Calculated properties

According to r2SCAN meta-GGA, LiGd2RuO6 (P21/c) has a density of 7.47 g/cm³, an energy above competing phases of -19 meV/atom and a cohesive energy of 5.97 eV/atom.
At the BEEF-vdW, on RPBE's structures level, the (110) surface of MnCo5Ga4 (P4/mmm) shows an adsorption energy of O by BEEF-vdW of -0.72 eV.
According to r2SCAN, harmonic, ScAgSn (P6̄2m, No. 189) has a lowest optical phonon at Γ (negative if imaginary) by r2SCAN of 48 cm⁻¹, a highest phonon at Γ without the LO shift by r2SCAN of 213 cm⁻¹, a lowest phonon among the waves that double the cell (negative if imaginary) by r2SCAN of 16 cm⁻¹, a most imaginary phonon (negative, or 0 if there is none) by r2SCAN of 0 cm⁻¹, a top of the phonon spectrum by r2SCAN of 213 cm⁻¹ and a mean phonon frequency by r2SCAN of 132 cm⁻¹.
At the r2SCAN meta-GGA level, the (010) face of Ca₇Au₃ (Pbca, No. 61) shows a work function of 2.7 eV.